Within rev-vdW-DF2//r2SCAN+rVV10, the reaction Al* + PMe3(g) → Al(PMe3)* at a top Al atom (originally bonded to 2 O and 2 F) on am-Al₂O₃ with 7.2 F per nm² of surface (1.11 nm² cell) (remark: not checked against measurements; one patch of a glass that a learned potential made; the surface is metastable, as it has a lower form) is found to have a reaction energy of the ligand's uptake of -1.51 eV.